Calculated properties

Formula & Space group & Case & Method & Remark & Result \\
\hline
BiZr & P4/nmm, No. 129 & - & r2SCAN meta-GGA & - & lattice parameter a 4.002 Å; lattice constant c 6.460 Å; ρ 9.636 g/cm³; average nearest-neighbor distance 3.018 Å; separation of the closest pair of atoms 3.018 Å \\
Mn$_2$TiGe & Fm-3m, No. 225 & - & r2SCAN meta-GGA & doubtful & density of states within about 0.4 eV of the Fermi energy 0.581 states/eV per atom; spin polarisation near the Fermi level -12.90 %; max. atomic spin moment m$_s$ 3.189 μB \\
PuCl3 & P63/m & - & r2SCAN meta-GGA & doubtful & density of states within about 0.2 eV of the Fermi energy 1.197 states/eV per atom; spin polarisation near the Fermi level 100 % \\
Cr$_2$CoSe$_4$(001) surface & C2/m, No. 12 & 16.3-Å-thick slab & SOGGA & doubtful: it includes the strain energy of another functional's geometry & surface formation energy 1.34 J/m2 \\